First-principles data

compound; symmetry; system; functional; result
chalcopyrite magnesium silicon phosphide; -; Ir incorporated on the Mg sublattice, 1 in 10; MACE-MPA-0 (machine-learned potential); substitutional energy 1.29 eV
ordered Sn0.0625Si0.9375; Cm; neutral Si vacancy defect (site 11 of 15), 48-atom cell, Sn-rich; PET-OMat-S (machine-learned potential); formation energy E_f 0.92 eV